Relaxed structures from a DFT study of these cases:
- an O vacancy with added 2 F near the interface of SiO2 on the polar faces of 4H-SiC (model 3)
- an O vacancy near the interface of SiO2 on the polar faces of 4H-SiC (model 3)

They can include metastable forms and reference structures, such as a clean host or a free molecule. Learned potentials proposed many of the starting structures, and made any amorphous part.

A periodic cell (C91F2H8O61Si119, charge +1, net moment 1 μB), relaxed in r2SCAN:
281
Lattice="11.0972 0 0 -0.4268 11.089 0 -0.2774 0.1456 26.3739" pbc="T T T"
C 4.119 4.507 0.591
C 3.268 7.498 0.576
C 0.03 0.058 0.738
C 8.025 0.796 0.66
C 5.024 1.536 0.684
C 1.958 2.181 0.729
C 10.125 3.017 0.717
C 7.131 3.774 0.663
C 1.152 5.225 0.73
C 6.306 6.718 0.747
C 5.503 9.655 0.666
C 9.293 5.973 0.78
C 0.327 8.18 0.777
C 8.503 8.989 0.805
C 2.412 10.428 0.821
Si 3.715 2.768 1.223
Si 9.757 1.271 1.266
Si 6.733 2.039 1.296
Si 0.713 3.509 1.33
Si 8.84 4.252 1.31
Si 5.845 4.991 1.291
Si 2.862 5.75 1.254
Si 8.021 7.212 1.331
Si 5.006 7.952 1.289
Si 4.19 10.896 1.274
Si -0.114 6.463 1.357
Si 2.019 8.662 1.365
Si 10.217 9.45 1.398
Si 7.166 10.194 1.358
Si 1.603 0.549 1.618
C 9.724 1.281 3.191
C 6.721 2.028 3.188
C 3.716 2.768 3.152
C 0.744 3.503 3.218
C 8.851 4.242 3.205
C 5.854 4.987 3.183
C 2.88 5.738 3.168
C -0.101 6.465 3.24
C 8.012 7.222 3.219
C 5.004 7.948 3.188
C 2.034 8.676 3.249
C 7.16 10.169 3.231
C 4.164 10.896 3.189
C 10.172 9.431 3.274
C 1.608 0.55 3.403
Si 6.295 0.306 3.84
Si 8.431 2.516 3.83
Si 5.432 3.264 3.811
Si 2.455 4.01 3.822
Si 7.569 5.482 3.83
Si 4.579 6.223 3.824
Si 6.717 8.439 3.841
Si 3.34 1.056 3.878
Si 0.302 1.8 3.903
Si 10.557 4.744 3.854
Si 1.605 6.951 3.864
Si 9.718 7.702 3.873
Si 3.739 9.177 3.853
Si 0.759 9.892 3.942
Si 8.871 10.659 3.867
C 6.296 0.299 5.734
C 8.432 2.517 5.729
C 5.437 3.261 5.712
C 2.458 4.006 5.727
C 10.569 4.744 5.747
C 7.573 5.48 5.726
C 4.582 6.222 5.722
C 6.717 8.432 5.735
C 3.736 9.179 5.749
C 3.325 1.051 5.765
C 0.316 1.794 5.781
C 1.608 6.957 5.757
C 9.716 7.699 5.763
C 0.757 9.907 5.814
C 8.865 10.652 5.759
Si 6.719 2.026 6.347
Si 5.861 4.988 6.346
Si 1.608 0.559 6.406
Si 9.709 1.29 6.383
Si 3.737 2.778 6.369
Si 0.755 3.519 6.386
Si 8.86 4.247 6.355
Si 2.885 5.725 6.375
Si -0.097 6.469 6.388
Si 8.004 7.205 6.365
Si 5.01 7.941 6.369
Si 2.039 8.675 6.409
Si 10.14 9.419 6.412
Si 7.152 10.153 6.368
Si 4.168 10.899 6.381
C 6.714 2.024 8.228
C 8.868 4.252 8.236
C 5.857 4.99 8.233
C 8.008 7.207 8.248
C 1.601 0.561 8.299
C 9.712 1.286 8.258
C 3.728 2.778 8.251
C 0.758 3.519 8.275
C 2.877 5.729 8.266
C -0.093 6.478 8.279
C 5.005 7.938 8.257
C 2.032 8.68 8.297
C 10.14 9.424 8.3
C 7.151 10.145 8.255
C 4.157 10.897 8.262
Si 7.151 3.757 8.836
Si 10.985 0.062 8.934
Si 8.003 0.786 8.864
Si 4.998 1.54 8.876
Si 2.036 2.288 8.928
Si 10.145 3.009 8.881
Si 4.148 4.492 8.894
Si 1.178 5.241 8.923
Si 9.295 5.984 8.883
Si 6.304 6.716 8.871
Si 3.303 7.441 8.927
Si 0.327 8.2 8.948
Si 8.438 8.919 8.922
Si 5.439 9.661 8.887
Si 2.454 10.407 8.922
C 7.995 0.777 10.734
C 7.154 3.76 10.697
C 6.31 6.72 10.747
C 10.976 0.071 10.842
C 4.985 1.541 10.76
C 2.037 2.296 10.839
C 10.145 3 10.762
C 4.138 4.495 10.787
C 1.17 5.244 10.827
C 9.31 5.99 10.765
C 3.292 7.437 10.836
C 8.447 8.911 10.832
C 5.434 9.656 10.771
C 2.447 10.414 10.815
C 0.33 8.216 10.864
Si 6.712 2.03 11.29
Si 8.869 4.255 11.315
Si 5.866 4.993 11.315
Si 1.597 0.566 11.449
Si 9.657 1.301 11.432
Si 0.732 3.522 11.443
Si 8.014 7.166 11.443
Si 5.015 7.926 11.4
Si 7.145 10.146 11.392
Si 4.163 10.899 11.403
Si 3.753 2.787 11.485
Si 2.866 5.708 11.495
Si -0.096 6.487 11.47
Si 2.043 8.704 11.499
Si 10.139 9.443 11.518
C 6.709 2.008 13.097
C 8.897 4.264 13.131
C 5.85 4.995 13.128
C 1.597 0.597 13.334
C 0.703 3.522 13.346
C 5.024 7.893 13.271
C 7.134 10.123 13.261
C 4.183 10.894 13.286
C 9.606 1.312 13.353
C -0.071 6.498 13.379
C 8.021 7.119 13.366
C 2.077 8.732 13.426
C 3.785 2.79 13.465
C 2.861 5.686 13.459
C 10.145 9.469 13.472
Si 6.317 0.346 13.783
Si 0.233 1.794 13.844
Si 3.352 1.033 13.939
Si 8.272 2.67 13.867
Si 5.642 3.312 13.903
Si 10.496 4.778 13.901
Si 7.529 5.277 13.892
Si 4.634 6.153 13.881
Si 6.736 8.367 13.851
Si 1.636 7.011 14.041
Si 9.707 7.694 14.023
Si 3.851 9.17 13.98
Si 8.77 10.671 14.003
Si 2.392 3.924 14.095
Si 0.794 9.991 14.066
C 7.158 3.742 15.117
O 6.448 0.574 15.395
F 0.046 1.762 15.43
O 10.143 4.889 15.506
O 4.896 5.961 15.484
H 9.696 7.673 15.504
O 6.716 8.288 15.473
O 3.4 0.843 15.557
O 4.228 9.146 15.61
O 8.458 10.698 15.634
O 2.111 3.658 15.725
O 1.714 7.236 15.669
O 0.983 10.23 15.705
H 7.167 3.737 16.202
Si 5.563 8.768 16.509
Si 7.114 11.127 16.463
Si 2.347 0.166 16.588
Si 1.475 2.994 17.108
Si 10.484 4.883 17.084
Si 4.734 6.078 17.084
Si 1.84 6.785 17.221
O 1.583 1.402 17.281
O 6.303 9.979 17.291
O -0.072 3.4 17.418
O 7.924 1.226 17.464
O 0.619 5.815 17.477
O 3.192 5.97 17.452
O 5.264 7.551 17.524
O 5.495 4.873 17.819
O 2.684 10.538 17.806
O 9.319 5.525 18.012
F 2.329 3.586 18.294
O 1.782 7.878 18.404
Si 7.626 1.7 18.96
O 7.1 3.226 18.984
Si 5.764 4.111 19.218
Si 9.619 6.281 19.443
O 10.497 7.66 19.43
Si 2.576 10.545 19.423
O 6.539 0.731 19.691
O 4.569 3.135 19.674
Si 0.895 8.236 19.723
O 9.017 1.62 19.787
O 3.839 9.634 19.903
O 1.158 9.842 19.859
O 3.069 0.955 20.05
O 8.175 6.694 20.014
O 10.41 5.172 20.343
O 6.004 5.219 20.365
O 5.865 7.868 20.499
Si 3.87 2.173 20.772
Si 6.775 6.569 20.794
Si 4.78 8.947 21.026
O 1.353 7.619 21.163
Si 6.291 0.606 21.302
Si 9.062 1.702 21.392
O 5.014 1.501 21.71
O 5.615 10.154 21.733
O 2.944 3.059 21.753
O 9.423 3.196 21.848
Si 10.363 4.504 21.812
O 10.138 0.667 22.004
O 7.615 1.241 21.991
O 3.807 8.16 22.044
O 2.817 5.713 22.092
Si 2.472 7.287 22.284
O 0.707 4.158 22.428
O 7.115 6.424 22.378
Si 2.309 4.265 22.606
O 9.656 5.58 22.772
O 8.733 9.641 23.25
Si 8.267 6.013 23.423
Si 9.498 11.058 23.433
O 2.015 7.603 23.852
O -0.128 11.008 24.111
O 2.705 4.201 24.2
O 8.675 7.284 24.321
Si 8.057 8.743 24.414
O 9.041 0.834 24.47
O 7.778 4.921 24.487
O 6.45 8.621 24.526
O 5.282 4.14 24.6
O 7.149 2.439 24.657
O 3.954 9.128 24.683
O 5.962 11.111 24.657
O 4.087 6.419 24.757
Si 3.168 7.741 25.032
Si 3.917 4.833 25.089
Si 7.596 0.999 25.175
Si 6.764 3.889 25.177
Si 5.384 9.684 25.178
Si 0.803 0.393 25.553
O 1.373 1.966 25.705
O 8.54 9.447 25.786
O 1.755 10.583 25.788
H 4.755 1.663 25.959
H 9.881 3.187 25.992
H 0.821 5.362 26.005
H 6.048 6.863 26.026
H 9.047 6.135 26.065
H 0.045 8.336 26.052

A periodic cell (C91F2H8O61Si119), relaxed in HSE06:
281
Lattice="11.0972 0 0 -0.4268 11.089 0 -0.2774 0.1456 26.3739" pbc="T T T"
C 4.114 4.495 0.61
C 3.27 7.485 0.591
C 8.029 0.789 0.68
C 5.024 1.526 0.708
C 10.125 3.013 0.739
C 7.13 3.766 0.682
C 5.504 9.646 0.687
C 0.034 0.055 0.757
C 1.952 2.183 0.755
C 1.148 5.221 0.753
C 9.291 5.969 0.799
C 6.307 6.71 0.769
C 0.329 8.173 0.8
C 8.508 8.98 0.822
C 2.408 10.412 0.839
Si 3.708 2.751 1.243
Si 9.768 1.265 1.284
Si 6.733 2.028 1.315
Si 0.722 3.498 1.346
Si 8.843 4.244 1.328
Si 5.841 4.982 1.308
Si 2.861 5.74 1.27
Si 5.006 7.941 1.306
Si 4.183 10.885 1.289
Si -0.11 6.456 1.375
Si 8.024 7.205 1.355
Si 2.025 8.659 1.378
Si 10.225 9.447 1.415
Si 7.172 10.183 1.373
Si 1.621 0.544 1.629
C 9.726 1.275 3.205
C 6.723 2.022 3.203
C 3.718 2.761 3.169
C 0.743 3.498 3.236
C 8.85 4.236 3.22
C 5.854 4.979 3.197
C 2.88 5.73 3.181
C 8.012 7.216 3.237
C 5.004 7.941 3.202
C 7.162 10.162 3.244
C 4.164 10.887 3.202
C -0.101 6.459 3.257
C 2.036 8.666 3.264
C 10.174 9.426 3.29
C 1.611 0.543 3.418
Si 6.297 0.297 3.848
Si 8.435 2.508 3.839
Si 5.432 3.255 3.821
Si 2.455 4.001 3.831
Si 7.571 5.474 3.839
Si 4.579 6.215 3.833
Si 3.341 1.048 3.889
Si 0.307 1.793 3.91
Si 10.561 4.735 3.863
Si 1.607 6.943 3.873
Si 9.722 7.695 3.882
Si 6.718 8.431 3.85
Si 3.739 9.168 3.863
Si 0.765 9.885 3.949
Si 8.876 10.652 3.875
C 6.298 0.293 5.74
C 8.434 2.51 5.735
C 5.439 3.255 5.719
C 2.46 4 5.733
C 7.574 5.473 5.734
C 4.583 6.215 5.729
C 6.718 8.427 5.742
C 3.327 1.045 5.773
C 0.318 1.787 5.788
C 10.57 4.738 5.755
C 1.609 6.95 5.764
C 9.718 7.694 5.771
C 3.737 9.173 5.757
C 0.759 9.9 5.82
C 8.866 10.646 5.766
Si 6.72 2.021 6.347
Si 5.862 4.982 6.347
Si 1.609 0.553 6.405
Si 9.71 1.284 6.383
Si 3.739 2.773 6.369
Si 0.756 3.514 6.385
Si 8.861 4.242 6.355
Si 2.885 5.72 6.376
Si -0.097 6.463 6.388
Si 8.005 7.199 6.365
Si 5.011 7.935 6.37
Si 2.04 8.668 6.41
Si 10.141 9.414 6.411
Si 7.153 10.147 6.368
Si 4.169 10.893 6.382
C 6.717 2.017 8.228
C 8.871 4.246 8.235
C 5.859 4.984 8.232
C 8.012 7.201 8.246
C 1.604 0.554 8.298
C 9.715 1.28 8.257
C 3.73 2.771 8.25
C 0.761 3.512 8.274
C 2.88 5.722 8.266
C -0.09 6.473 8.278
C 5.007 7.932 8.257
C 2.035 8.674 8.297
C 10.143 9.418 8.299
C 7.154 10.139 8.254
C 4.16 10.89 8.262
Si 7.154 3.752 8.828
Si 10.987 0.057 8.927
Si 8.006 0.781 8.855
Si 5 1.535 8.869
Si 2.038 2.283 8.921
Si 10.147 3.002 8.873
Si 4.15 4.487 8.887
Si 1.179 5.236 8.915
Si 9.298 5.978 8.874
Si 6.306 6.711 8.862
Si 3.305 7.436 8.921
Si 0.328 8.195 8.941
Si 8.441 8.913 8.914
Si 5.442 9.656 8.88
Si 2.456 10.402 8.915
C 8 0.769 10.724
C 7.159 3.754 10.688
C 6.315 6.714 10.736
C 10.98 0.066 10.835
C 4.989 1.534 10.751
C 2.041 2.29 10.831
C 10.15 2.993 10.752
C 4.141 4.487 10.779
C 1.174 5.238 10.818
C 9.316 5.983 10.755
C 3.296 7.43 10.828
C 8.451 8.903 10.823
C 5.439 9.65 10.763
C 2.452 10.407 10.808
C 0.335 8.21 10.857
Si 6.718 2.021 11.269
Si 8.877 4.247 11.295
Si 5.871 4.985 11.294
Si 1.603 0.56 11.433
Si 9.662 1.294 11.415
Si 0.737 3.515 11.425
Si 8.021 7.157 11.425
Si 5.021 7.918 11.383
Si 7.152 10.139 11.374
Si 4.169 10.892 11.388
Si 3.759 2.779 11.471
Si 2.871 5.701 11.48
Si -0.09 6.48 11.454
Si 2.049 8.696 11.484
Si 10.145 9.436 11.502
C 6.713 2.001 13.076
C 8.904 4.259 13.112
C 5.854 4.99 13.106
C 7.139 10.116 13.244
C 1.601 0.593 13.319
C 9.606 1.309 13.338
C 0.707 3.519 13.329
C 8.026 7.108 13.346
C 5.03 7.885 13.254
C 4.189 10.887 13.273
C 2.865 5.68 13.443
C -0.065 6.494 13.364
C 2.084 8.727 13.413
C 3.794 2.784 13.451
C 10.15 9.463 13.454
Si 6.326 0.339 13.761
Si 0.236 1.79 13.82
Si 8.276 2.664 13.837
Si 6.744 8.358 13.822
Si 3.358 1.027 13.919
Si 5.65 3.306 13.874
Si 10.501 4.775 13.881
Si 7.534 5.268 13.861
Si 4.639 6.144 13.858
Si 1.642 7.006 14.022
Si 9.711 7.688 13.996
Si 3.86 9.163 13.958
Si 0.8 9.987 14.044
Si 8.776 10.665 13.978
Si 2.398 3.917 14.068
C 7.163 3.735 15.083
O 6.463 0.568 15.373
F 0.049 1.769 15.405
O 6.732 8.275 15.444
O 3.402 0.835 15.539
O 10.148 4.894 15.49
O 4.896 5.946 15.463
H 9.694 7.671 15.477
O 4.246 9.132 15.587
O 8.468 10.691 15.611
O 2.115 3.653 15.698
O 1.722 7.234 15.653
O 0.989 10.225 15.685
H 7.17 3.729 16.167
Si 7.125 11.114 16.436
Si 5.581 8.752 16.475
Si 2.347 0.163 16.564
Si 1.478 2.989 17.073
Si 10.496 4.889 17.063
Si 4.742 6.07 17.059
Si 1.847 6.79 17.203
O 1.579 1.399 17.252
O 6.317 9.963 17.259
O -0.061 3.407 17.396
O 3.203 5.988 17.441
O 7.932 1.2 17.453
O 0.63 5.817 17.457
O 5.29 7.536 17.492
O 5.488 4.86 17.8
O 2.673 10.547 17.797
O 9.342 5.525 18.009
F 2.34 3.572 18.255
O 1.78 7.874 18.395
Si 7.629 1.68 18.943
O 7.095 3.203 18.956
Si 5.77 4.1 19.195
Si 9.627 6.284 19.439
O 10.51 7.657 19.434
Si 2.578 10.545 19.412
O 6.538 0.721 19.675
O 4.575 3.137 19.673
Si 0.908 8.232 19.722
O 9.015 1.593 19.775
O 3.839 9.632 19.891
O 1.165 9.838 19.852
O 3.074 0.953 20.043
O 8.18 6.712 19.988
O 6.031 5.213 20.33
O 10.396 5.182 20.358
O 5.864 7.857 20.492
Si 3.872 2.172 20.766
Si 6.786 6.564 20.774
Si 4.781 8.942 21.011
O 1.37 7.622 21.161
Si 6.291 0.602 21.283
Si 9.067 1.675 21.381
O 5.016 1.493 21.693
O 2.952 3.062 21.747
O 5.62 10.15 21.706
O 9.454 3.165 21.817
Si 10.366 4.488 21.813
O 10.122 0.635 22.009
O 7.61 1.244 21.968
O 3.813 8.16 22.03
O 2.818 5.714 22.091
Si 2.483 7.288 22.29
O 0.718 4.158 22.413
O 7.132 6.4 22.351
Si 2.317 4.265 22.608
O 9.643 5.526 22.797
O 8.763 9.623 23.28
Si 8.255 5.991 23.425
Si 9.503 11.053 23.457
O 2.036 7.602 23.854
O -0.126 11.041 24.128
O 2.708 4.196 24.196
O 8.67 7.267 24.306
Si 8.072 8.731 24.437
O 9.02 0.817 24.473
O 7.738 4.921 24.49
O 6.466 8.627 24.542
O 5.268 4.112 24.625
O 7.151 2.432 24.677
O 3.974 9.104 24.697
O 5.955 11.106 24.684
O 4.081 6.399 24.771
Si 3.91 4.816 25.112
Si 3.177 7.727 25.053
Si 7.589 0.992 25.201
Si 6.751 3.877 25.203
Si 5.392 9.674 25.207
Si 0.821 0.4 25.578
O 1.362 1.97 25.73
O 8.555 9.41 25.813
O 1.742 10.558 25.806
H 4.753 1.654 25.984
H 9.882 3.182 26.016
H 0.816 5.358 26.029
H 6.049 6.858 26.049
H 9.044 6.133 26.084
H 0.05 8.33 26.077
